Simulation summary

Crystal & Case & Functional & Remark & Shortest nonbonded distance from adsorbate Hf to surface F [Å] & Largest change in Hf-N bond length on adsorption [Å] \\
\hline
Hf(NMe2)4 adsorbed on fluorinated MgO(111), with 13.1 bridging F per nm² & intact molecule, surface coverage 1.09 nm^-2 & r2SCAN+rVV10 & a dense layer's value rather than a lone molecule's & 3.55 & 0.012 \\